{"formula": "theta-TaN", "sg": "P-6m2", "case": "In on Ta's site", "xc": "GGA-PBEsol", "remark": "not checked against measurements", "hydrostatic strain-induced shift in formation energy at ΔV/V = -1.5% [meV]": 143, "hydrostatic strain-induced shift in formation energy at ΔV/V = +1.5% [meV]": -147, "change in defect formation energy at -2% biaxial strain in the (001) plane [meV]": 228, "change in defect formation energy at +2% biaxial strain in the (001) plane [meV]": -297, "strain-induced shift in formation energy, uniaxial stress along [100], ε = -1% [meV]": 53, "strain-induced shift in formation energy, uniaxial stress along [100], ε = +1% [meV]": -39}
{"formula": "InGaZnO4", "sg": "P2/m", "case": "interstitial N, with its cations ordered, in its lowest form at each charge", "xc": "HSE06 hybrid DFT", "remark": "the supercell may bias an open shell's anisotropy; not checked against measurements", "formation energy relative to the unstrained crystal at -1.5% hydrostatic volume strain, charge +2, Fermi energy at the valence band edge [meV]": 290, "formation energy relative to the unstrained crystal at +1.5% hydrostatic volume strain, charge +2, Fermi energy at the valence band edge [meV]": -283, "formation energy at -2% (001) biaxial strain relative to the unstrained crystal, charge state +2, Fermi level at the valence band maximum [meV]": -109, "formation energy at +2% (001) biaxial strain relative to the unstrained crystal, charge state +2, Fermi level at the valence band maximum [meV]": 48, "formation energy change ΔE_form at the VBM for defect charge +2 (uniaxial stress ∥ [100], -1% strain) [meV]": 74, "formation energy change ΔE_form at the VBM for defect charge +2 (uniaxial stress ∥ [100], +1% strain) [meV]": -78}
{"formula": "B2 RuAl", "sg": "Pm-3m", "case": "antimony dopant on a ruthenium site", "xc": "GGA-PBEsol", "remark": "not checked against measurements", "hydrostatic strain-induced shift in formation energy at ΔV/V = -1.5% [meV]": 187, "hydrostatic strain-induced shift in formation energy at ΔV/V = +1.5% [meV]": -185, "change in defect formation energy at -2% biaxial strain in the (001) plane [meV]": 258, "change in defect formation energy at +2% biaxial strain in the (001) plane [meV]": -256, "strain-induced shift in formation energy, uniaxial stress along [100], ε = -1% [meV]": 44, "strain-induced shift in formation energy, uniaxial stress along [100], ε = +1% [meV]": -44}
{"formula": "bixbyite In2O3", "sg": "Ia-3", "case": "Ti on In's site next to interstitial O, in its lowest form at each charge", "xc": "HSE06 hybrid DFT", "remark": "the supercell may bias an open shell's anisotropy; not checked against measurements", "formation energy relative to the unstrained crystal at -1.5% hydrostatic volume strain, charge +2, Fermi energy at the valence band edge [meV]": 52, "formation energy relative to the unstrained crystal at +1.5% hydrostatic volume strain, charge +2, Fermi energy at the valence band edge [meV]": -54, "ΔEf at -2% biaxial strain in the (001) plane, lowest-energy defect orientation, q = +2, EF = E_VBM [meV]": 73, "ΔEf at +2% biaxial strain in the (001) plane, lowest-energy defect orientation, q = +2, EF = E_VBM [meV]": -53, "ΔE_form (-1% strain, uniaxial stress ∥ [110], q = +2, EF at VBM, most stable orientation) [meV]": 2, "ΔE_form (+1% strain, uniaxial stress ∥ [110], q = +2, EF at VBM, most stable orientation) [meV]": -35}
{"formula": "monoclinic Ga2O3", "case": "technetium dopant on a gallium site, most stable configuration of each charge state", "xc": "HSE06 hybrid DFT", "remark": "the supercell may bias an open shell's anisotropy; not checked against measurements", "change in defect formation energy at -1.5% volumetric strain under hydrostatic deformation, charge state 0 [meV]": 79, "change in defect formation energy at +1.5% volumetric strain under hydrostatic deformation, charge state 0 [meV]": -76, "change in defect formation energy at -2% biaxial strain in the (001) plane for charge state 0 [meV]": 175, "change in defect formation energy at +2% biaxial strain in the (001) plane for charge state 0 [meV]": -188, "formation energy change ΔE_form of the defect in charge state 0 (uniaxial stress ∥ [100], -1% strain) [meV]": 9, "formation energy change ΔE_form of the defect in charge state 0 (uniaxial stress ∥ [100], +1% strain) [meV]": -8}
{"formula": "beta-Si3N4", "sg": "P63/m", "case": "C on N's site next to O on N's site, in its lowest form at each charge", "xc": "HSE06 hybrid DFT", "remark": "not checked against measurements", "change in defect formation energy at -1.5% volumetric strain under hydrostatic deformation, charge state 0 [meV]": 47, "change in defect formation energy at +1.5% volumetric strain under hydrostatic deformation, charge state 0 [meV]": -50, "change in defect formation energy at -2% biaxial strain in the (001) plane for charge state 0 [meV]": 14, "change in defect formation energy at +2% biaxial strain in the (001) plane for charge state 0 [meV]": -62, "formation energy at -1% strain under [100] uniaxial stress relative to the unstrained crystal, charge state 0, energetically most favourable orientation [meV]": -52, "formation energy at +1% strain under [100] uniaxial stress relative to the unstrained crystal, charge state 0, energetically most favourable orientation [meV]": -46}
{"formula": "diamond cubic Si", "case": "complex of substitutional nitrogen and substitutional zinc, most stable configuration of each charge state", "xc": "HSE06 hybrid DFT", "change in defect formation energy at -1.5% volumetric strain under hydrostatic deformation, charge state 0 [meV]": -212, "strain-induced change in formation energy of the defect in charge state 0, most favourable orientation, (001) biaxial strain of -2% [meV]": -490, "formation energy at -1% strain under [110] uniaxial stress relative to the unstrained crystal, charge state 0, energetically most favourable orientation [meV]": -158, "formation energy at +1% strain under [110] uniaxial stress relative to the unstrained crystal, charge state 0, energetically most favourable orientation [meV]": 44}
{"formula": "C", "sg": "Fd-3m", "case": "Se on C's site, in its lowest form at each charge", "xc": "HSE06 hybrid DFT", "change in defect formation energy at -1.5% volumetric strain under hydrostatic deformation, charge state 0 [meV]": 572, "change in defect formation energy at +1.5% volumetric strain under hydrostatic deformation, charge state 0 [meV]": -559, "strain-induced change in formation energy of the defect in charge state 0, most favourable orientation, (001) biaxial strain of -2% [meV]": 1208, "strain-induced change in formation energy of the defect in charge state 0, most favourable orientation, (001) biaxial strain of +2% [meV]": -1791, "formation energy at -1% strain under [110] uniaxial stress relative to the unstrained crystal, charge state 0, energetically most favourable orientation [meV]": 208}
{"formula": "zinc-blende SiC", "case": "complex of a nitrogen dopant on a carbon site and a carbon vacancy, most stable configuration of each charge state", "xc": "HSE06 hybrid DFT", "remark": "not checked against measurements", "formation energy relative to the unstrained crystal at -1.5% hydrostatic volume strain, charge -1, Fermi energy at the valence band edge [meV]": -47, "formation energy relative to the unstrained crystal at +1.5% hydrostatic volume strain, charge -1, Fermi energy at the valence band edge [meV]": 33, "ΔE_form (-1% strain, uniaxial stress ∥ [110], q = -1, EF at VBM, most stable orientation) [meV]": -254, "ΔE_form (+1% strain, uniaxial stress ∥ [110], q = -1, EF at VBM, most stable orientation) [meV]": -150}
{"formula": "HfZrO4", "sg": "Pc", "case": "aluminum dopant on a zirconium site, ordered alloy, ground-state structure in each charge state", "xc": "HSE06 hybrid DFT", "remark": "not checked against measurements", "formation energy relative to the unstrained crystal at -1.5% hydrostatic volume strain, charge -1, Fermi energy at the valence band edge [meV]": -53, "formation energy relative to the unstrained crystal at +1.5% hydrostatic volume strain, charge -1, Fermi energy at the valence band edge [meV]": 37, "formation energy at +2% (001) biaxial strain relative to the unstrained crystal, charge state -1, Fermi level at the valence band maximum [meV]": -6, "formation energy change ΔE_form at the VBM for defect charge -1 (uniaxial stress ∥ [100], -1% strain) [meV]": -6, "formation energy change ΔE_form at the VBM for defect charge -1 (uniaxial stress ∥ [100], +1% strain) [meV]": -13}
{"formula": "baddeleyite-type HfO2", "case": "complex of a silicon dopant on a hafnium site and an oxygen interstitial, most stable configuration of each charge state", "xc": "HSE06 hybrid DFT", "remark": "not checked against measurements", "change in defect formation energy at -1.5% volumetric strain under hydrostatic deformation, charge state 0 [meV]": 111, "change in defect formation energy at +1.5% volumetric strain under hydrostatic deformation, charge state 0 [meV]": -97, "change in defect formation energy at -2% biaxial strain in the (001) plane for charge state 0 [meV]": -155, "change in defect formation energy at +2% biaxial strain in the (001) plane for charge state 0 [meV]": -58, "formation energy change ΔE_form of the defect in charge state 0 (uniaxial stress ∥ [100], -1% strain) [meV]": -27, "formation energy change ΔE_form of the defect in charge state 0 (uniaxial stress ∥ [100], +1% strain) [meV]": 32}
{"formula": "α-Al2O3", "case": "gallium dopant on an aluminum site, most stable configuration of each charge state", "xc": "HSE06 hybrid DFT", "remark": "not checked against measurements", "change in defect formation energy at -1.5% volumetric strain under hydrostatic deformation, charge state 0 [meV]": 72, "change in defect formation energy at +1.5% volumetric strain under hydrostatic deformation, charge state 0 [meV]": -69, "change in defect formation energy at -2% biaxial strain in the (001) plane for charge state 0 [meV]": 167, "change in defect formation energy at +2% biaxial strain in the (001) plane for charge state 0 [meV]": -156, "formation energy at -1% strain under [100] uniaxial stress relative to the unstrained crystal, charge state 0, energetically most favourable orientation [meV]": 28, "formation energy at +1% strain under [100] uniaxial stress relative to the unstrained crystal, charge state 0, energetically most favourable orientation [meV]": -28}
{"formula": "zinc-blende AlAs", "case": "complex of a carbon dopant on an arsenic site and an oxygen dopant on an arsenic site, most stable configuration of each charge state", "xc": "HSE06 hybrid DFT", "remark": "the pair may not be bound; not checked against measurements", "formation energy relative to the unstrained crystal at -1.5% hydrostatic volume strain, charge -2, Fermi energy at the valence band edge [meV]": -383, "formation energy relative to the unstrained crystal at +1.5% hydrostatic volume strain, charge -2, Fermi energy at the valence band edge [meV]": 364, "ΔEf at -2% biaxial strain in the (001) plane, lowest-energy defect orientation, q = -2, EF = E_VBM [meV]": -954, "ΔEf at +2% biaxial strain in the (001) plane, lowest-energy defect orientation, q = -2, EF = E_VBM [meV]": 133, "ΔE_form (-1% strain, uniaxial stress ∥ [110], q = -2, EF at VBM, most stable orientation) [meV]": -314, "ΔE_form (+1% strain, uniaxial stress ∥ [110], q = -2, EF at VBM, most stable orientation) [meV]": -14}
{"formula": "C11b MoSi2", "case": "silicon vacancy", "xc": "GGA-PBEsol", "remark": "not checked against measurements", "hydrostatic strain-induced shift in formation energy at ΔV/V = -1.5% [meV]": -72, "hydrostatic strain-induced shift in formation energy at ΔV/V = +1.5% [meV]": 63, "change in defect formation energy at -2% biaxial strain in the (001) plane [meV]": -571, "change in defect formation energy at +2% biaxial strain in the (001) plane [meV]": 428, "strain-induced shift in formation energy, uniaxial stress along [100], ε = -1% [meV]": -118, "strain-induced shift in formation energy, uniaxial stress along [100], ε = +1% [meV]": 68}
{"formula": "α-BeO", "case": "complex of a beryllium vacancy and hydrogen in an interstitial position, most stable configuration of each charge state", "xc": "HSE06 hybrid DFT", "remark": "not checked against measurements", "formation energy relative to the unstrained crystal at -1.5% hydrostatic volume strain, charge +1, Fermi energy at the valence band edge [meV]": 72, "formation energy relative to the unstrained crystal at +1.5% hydrostatic volume strain, charge +1, Fermi energy at the valence band edge [meV]": -79, "formation energy at -2% (001) biaxial strain relative to the unstrained crystal, charge state +1, Fermi level at the valence band maximum [meV]": 122, "formation energy at +2% (001) biaxial strain relative to the unstrained crystal, charge state +1, Fermi level at the valence band maximum [meV]": -87, "ΔE_form (-1% strain, uniaxial stress ∥ [100], q = +1, EF at VBM, most stable orientation) [meV]": 7, "ΔE_form (+1% strain, uniaxial stress ∥ [100], q = +1, EF at VBM, most stable orientation) [meV]": -23}
{"formula": "wurtzite AlN", "sg": "P63mc", "case": "complex of a hafnium dopant on an aluminum site and an oxygen dopant on a nitrogen site, most stable configuration of each charge state", "xc": "HSE06 hybrid DFT", "remark": "not checked against measurements", "change in defect formation energy at -1.5% volumetric strain under hydrostatic deformation, charge state 0 [meV]": 241, "change in defect formation energy at +1.5% volumetric strain under hydrostatic deformation, charge state 0 [meV]": -236, "change in defect formation energy at -2% biaxial strain in the (001) plane for charge state 0 [meV]": 408, "change in defect formation energy at +2% biaxial strain in the (001) plane for charge state 0 [meV]": -431, "formation energy at -1% strain under [100] uniaxial stress relative to the unstrained crystal, charge state 0, energetically most favourable orientation [meV]": 71, "formation energy at +1% strain under [100] uniaxial stress relative to the unstrained crystal, charge state 0, energetically most favourable orientation [meV]": -80}
{"formula": "θ-CuAl2", "sg": "I4/mcm", "case": "Mo on Cu's site", "xc": "GGA-PBEsol", "remark": "not checked against measurements", "hydrostatic strain-induced shift in formation energy at ΔV/V = -1.5% [meV]": 93, "hydrostatic strain-induced shift in formation energy at ΔV/V = +1.5% [meV]": -88, "change in defect formation energy at -2% biaxial strain in the (001) plane [meV]": 188, "change in defect formation energy at +2% biaxial strain in the (001) plane [meV]": -188, "strain-induced shift in formation energy, uniaxial stress along [100], ε = -1% [meV]": 28, "strain-induced shift in formation energy, uniaxial stress along [100], ε = +1% [meV]": -31}
{"formula": "MnP-type NiSi", "sg": "Pnma", "case": "P on Si's site", "xc": "GGA-PBEsol", "remark": "not checked against measurements", "hydrostatic strain-induced shift in formation energy at ΔV/V = -1.5% [meV]": -6, "hydrostatic strain-induced shift in formation energy at ΔV/V = +1.5% [meV]": 6, "change in defect formation energy at -2% biaxial strain in the (001) plane [meV]": 2, "change in defect formation energy at +2% biaxial strain in the (001) plane [meV]": 2, "strain-induced shift in formation energy, uniaxial stress along [100], ε = -1% [meV]": 0, "strain-induced shift in formation energy, uniaxial stress along [100], ε = +1% [meV]": 0}
{"formula": "wurtzite GaN", "sg": "P63mc", "case": "interstitial W, in its lowest form at each charge", "xc": "HSE06 hybrid DFT", "remark": "not checked against measurements", "formation energy relative to the unstrained crystal at -1.5% hydrostatic volume strain, charge +2, Fermi energy at the valence band edge [meV]": 431, "formation energy relative to the unstrained crystal at +1.5% hydrostatic volume strain, charge +2, Fermi energy at the valence band edge [meV]": -416, "formation energy at -2% (001) biaxial strain relative to the unstrained crystal, charge state +2, Fermi level at the valence band maximum [meV]": 602, "formation energy at +2% (001) biaxial strain relative to the unstrained crystal, charge state +2, Fermi level at the valence band maximum [meV]": -341, "ΔE_form (-1% strain, uniaxial stress ∥ [100], q = +2, EF at VBM, most stable orientation) [meV]": 160, "ΔE_form (+1% strain, uniaxial stress ∥ [100], q = +2, EF at VBM, most stable orientation) [meV]": -64}
{"formula": "monoclinic ZrO2", "sg": "P21/c", "case": "F on O's site next to a vacancy of Zr, in its lowest form at each charge", "xc": "HSE06 hybrid DFT", "remark": "not checked against measurements", "formation energy relative to the unstrained crystal at -1.5% hydrostatic volume strain, charge -3, Fermi energy at the valence band edge [meV]": 136, "formation energy relative to the unstrained crystal at +1.5% hydrostatic volume strain, charge -3, Fermi energy at the valence band edge [meV]": -106, "formation energy at -2% (001) biaxial strain relative to the unstrained crystal, charge state -3, Fermi level at the valence band maximum [meV]": 417, "formation energy at +2% (001) biaxial strain relative to the unstrained crystal, charge state -3, Fermi level at the valence band maximum [meV]": -396, "formation energy change ΔE_form at the VBM for defect charge -3 (uniaxial stress ∥ [100], -1% strain) [meV]": 140, "formation energy change ΔE_form at the VBM for defect charge -3 (uniaxial stress ∥ [100], +1% strain) [meV]": -147}
{"formula": "hexagonal La2O3", "sg": "P-3m1", "case": "Si on La's site next to a vacancy of La, in its lowest form at each charge", "xc": "HSE06 hybrid DFT", "remark": "not checked against measurements", "formation energy relative to the unstrained crystal at -1.5% hydrostatic volume strain, charge -2, Fermi energy at the valence band edge [meV]": -50, "formation energy relative to the unstrained crystal at +1.5% hydrostatic volume strain, charge -2, Fermi energy at the valence band edge [meV]": 6, "formation energy at -2% (001) biaxial strain relative to the unstrained crystal, charge state -2, Fermi level at the valence band maximum [meV]": -673, "formation energy at +2% (001) biaxial strain relative to the unstrained crystal, charge state -2, Fermi level at the valence band maximum [meV]": 90, "ΔE_form (-1% strain, uniaxial stress ∥ [100], q = -2, EF at VBM, most stable orientation) [meV]": -131, "ΔE_form (+1% strain, uniaxial stress ∥ [100], q = -2, EF at VBM, most stable orientation) [meV]": -29}
{"formula": "CaF2", "sg": "Fm-3m", "case": "calcium–fluorine divacancy, most stable configuration of each charge state", "xc": "HSE06 hybrid DFT", "remark": "not checked against measurements", "formation energy relative to the unstrained crystal at -1.5% hydrostatic volume strain, charge -1, Fermi energy at the valence band edge [meV]": 76, "formation energy relative to the unstrained crystal at +1.5% hydrostatic volume strain, charge -1, Fermi energy at the valence band edge [meV]": -87, "ΔEf at -2% biaxial strain in the (001) plane, lowest-energy defect orientation, q = -1, EF = E_VBM [meV]": 41, "ΔEf at +2% biaxial strain in the (001) plane, lowest-energy defect orientation, q = -1, EF = E_VBM [meV]": -332, "ΔE_form (-1% strain, uniaxial stress ∥ [110], q = -1, EF at VBM, most stable orientation) [meV]": 3, "ΔE_form (+1% strain, uniaxial stress ∥ [110], q = -1, EF at VBM, most stable orientation) [meV]": -46}
{"formula": "zinc-blende ZnS", "case": "sodium dopant on a zinc site, most stable configuration of each charge state", "xc": "HSE06 hybrid DFT", "remark": "not checked against measurements", "formation energy relative to the unstrained crystal at -1.5% hydrostatic volume strain, charge -1, Fermi energy at the valence band edge [meV]": 81, "formation energy relative to the unstrained crystal at +1.5% hydrostatic volume strain, charge -1, Fermi energy at the valence band edge [meV]": -82, "formation energy at -2% (001) biaxial strain relative to the unstrained crystal, charge state -1, Fermi level at the valence band maximum [meV]": 20, "formation energy at +2% (001) biaxial strain relative to the unstrained crystal, charge state -1, Fermi level at the valence band maximum [meV]": -195, "formation energy change ΔE_form at the VBM for defect charge -1 (uniaxial stress ∥ [110], -1% strain) [meV]": -21, "formation energy change ΔE_form at the VBM for defect charge -1 (uniaxial stress ∥ [110], +1% strain) [meV]": -50}
{"formula": "rhombohedral LaAlO3", "sg": "R-3c", "case": "oxygen vacancy, most stable configuration of each charge state", "xc": "HSE06 hybrid DFT", "remark": "rough, as the host's stress is far from linear; not checked against measurements", "formation energy relative to the unstrained crystal at -1.5% hydrostatic volume strain, charge +2, Fermi energy at the valence band edge [meV]": 2, "formation energy relative to the unstrained crystal at +1.5% hydrostatic volume strain, charge +2, Fermi energy at the valence band edge [meV]": -8, "formation energy at +2% (001) biaxial strain relative to the unstrained crystal, charge state +2, Fermi level at the valence band maximum [meV]": 149, "ΔE_form (-1% strain, uniaxial stress ∥ [100], q = +2, EF at VBM, most stable orientation) [meV]": 150, "ΔE_form (+1% strain, uniaxial stress ∥ [100], q = +2, EF at VBM, most stable orientation) [meV]": 71}
{"formula": "NiSi2", "sg": "Fm-3m", "case": "hafnium dopant on a nickel site", "xc": "GGA-PBEsol", "remark": "not checked against measurements", "hydrostatic strain-induced shift in formation energy at ΔV/V = -1.5% [meV]": 304, "hydrostatic strain-induced shift in formation energy at ΔV/V = +1.5% [meV]": -300, "change in defect formation energy at -2% biaxial strain in the (001) plane [meV]": 210, "change in defect formation energy at +2% biaxial strain in the (001) plane [meV]": -288, "strain-induced shift in formation energy, uniaxial stress along [100], ε = -1% [meV]": 16, "strain-induced shift in formation energy, uniaxial stress along [100], ε = +1% [meV]": -47}
{"formula": "zinc-blende SiGe", "case": "nitrogen dopant on a silicon site, ordered alloy, ground-state structure in each charge state", "xc": "HSE06 hybrid DFT", "remark": "not checked against measurements", "formation energy relative to the unstrained crystal at -1.5% hydrostatic volume strain, charge +1, Fermi energy at the valence band edge [meV]": -176, "formation energy relative to the unstrained crystal at +1.5% hydrostatic volume strain, charge +1, Fermi energy at the valence band edge [meV]": 169, "ΔEf at -2% biaxial strain in the (001) plane, lowest-energy defect orientation, q = +1, EF = E_VBM [meV]": -223, "ΔEf at +2% biaxial strain in the (001) plane, lowest-energy defect orientation, q = +1, EF = E_VBM [meV]": 447, "ΔE_form (-1% strain, uniaxial stress ∥ [110], q = +1, EF at VBM, most stable orientation) [meV]": -2, "ΔE_form (+1% strain, uniaxial stress ∥ [110], q = +1, EF at VBM, most stable orientation) [meV]": 111}
{"formula": "cubic BAs", "sg": "F-43m", "case": "arsenic–boron divacancy, most stable configuration of each charge state", "xc": "HSE06 hybrid DFT", "remark": "not checked against measurements", "formation energy relative to the unstrained crystal at -1.5% hydrostatic volume strain, charge +1, Fermi energy at the valence band edge [meV]": 11, "formation energy relative to the unstrained crystal at +1.5% hydrostatic volume strain, charge +1, Fermi energy at the valence band edge [meV]": -29, "ΔEf at +2% biaxial strain in the (001) plane, lowest-energy defect orientation, q = +1, EF = E_VBM [meV]": 52, "ΔE_form (+1% strain, uniaxial stress ∥ [110], q = +1, EF at VBM, most stable orientation) [meV]": 15}
{"formula": "wurtzite ZnO", "sg": "P63mc", "case": "Al on Zn's site next to a vacancy of Zn, in its lowest form at each charge", "xc": "HSE06 hybrid DFT", "remark": "not checked against measurements", "formation energy relative to the unstrained crystal at -1.5% hydrostatic volume strain, charge +1, Fermi energy at the valence band edge [meV]": 16, "formation energy relative to the unstrained crystal at +1.5% hydrostatic volume strain, charge +1, Fermi energy at the valence band edge [meV]": -35, "formation energy at -2% (001) biaxial strain relative to the unstrained crystal, charge state +1, Fermi level at the valence band maximum [meV]": -39, "formation energy at +2% (001) biaxial strain relative to the unstrained crystal, charge state +1, Fermi level at the valence band maximum [meV]": -45, "ΔE_form (-1% strain, uniaxial stress ∥ [100], q = +1, EF at VBM, most stable orientation) [meV]": 12, "ΔE_form (+1% strain, uniaxial stress ∥ [100], q = +1, EF at VBM, most stable orientation) [meV]": 6}
{"formula": "Cu", "sg": "Fm-3m", "case": "Au on Cu's site", "xc": "GGA-PBEsol", "remark": "this method missed its lab check", "hydrostatic strain-induced shift in formation energy at ΔV/V = -1.5% [meV]": 108, "hydrostatic strain-induced shift in formation energy at ΔV/V = +1.5% [meV]": -101, "change in defect formation energy at -2% biaxial strain in the (111) plane [meV]": 198, "change in defect formation energy at +2% biaxial strain in the (111) plane [meV]": -161, "strain-induced shift in formation energy, uniaxial stress along [100], ε = -1% [meV]": 13, "strain-induced shift in formation energy, uniaxial stress along [100], ε = +1% [meV]": -12}
{"formula": "δ-TiN", "case": "niobium dopant on a titanium site", "xc": "GGA-PBEsol", "remark": "not checked against measurements", "hydrostatic strain-induced shift in formation energy at ΔV/V = -1.5% [meV]": 79, "hydrostatic strain-induced shift in formation energy at ΔV/V = +1.5% [meV]": -74, "change in defect formation energy at -2% biaxial strain in the (001) plane [meV]": 189, "change in defect formation energy at +2% biaxial strain in the (001) plane [meV]": -140, "strain-induced shift in formation energy, uniaxial stress along [100], ε = -1% [meV]": 36, "strain-induced shift in formation energy, uniaxial stress along [100], ε = +1% [meV]": -31}
{"formula": "sinoite (Si2N2O)", "case": "complex of antisite oxygen on the nitrogen sublattice and a silicon vacancy, most stable configuration of each charge state", "xc": "HSE06 hybrid DFT", "remark": "the supercell may bias an open shell's anisotropy; not checked against measurements", "change in defect formation energy at -1.5% volumetric strain under hydrostatic deformation, charge state 0 [meV]": -155, "change in defect formation energy at +1.5% volumetric strain under hydrostatic deformation, charge state 0 [meV]": 150, "change in defect formation energy at -2% biaxial strain in the (001) plane for charge state 0 [meV]": -210, "change in defect formation energy at +2% biaxial strain in the (001) plane for charge state 0 [meV]": 42, "formation energy change ΔE_form of the defect in charge state 0 (uniaxial stress ∥ [100], -1% strain) [meV]": -51, "formation energy change ΔE_form of the defect in charge state 0 (uniaxial stress ∥ [100], +1% strain) [meV]": 32}
{"formula": "cubic Sc2O3", "case": "nitrogen dopant on an oxygen site, most stable configuration of each charge state", "xc": "HSE06 hybrid DFT", "remark": "the supercell may bias an open shell's anisotropy; not checked against measurements", "change in defect formation energy at -1.5% volumetric strain under hydrostatic deformation, charge state 0 [meV]": 40, "change in defect formation energy at +1.5% volumetric strain under hydrostatic deformation, charge state 0 [meV]": -40, "strain-induced change in formation energy of the defect in charge state 0, most favourable orientation, (001) biaxial strain of -2% [meV]": -12, "strain-induced change in formation energy of the defect in charge state 0, most favourable orientation, (001) biaxial strain of +2% [meV]": -97, "formation energy at -1% strain under [110] uniaxial stress relative to the unstrained crystal, charge state 0, energetically most favourable orientation [meV]": -4, "formation energy at +1% strain under [110] uniaxial stress relative to the unstrained crystal, charge state 0, energetically most favourable orientation [meV]": -28}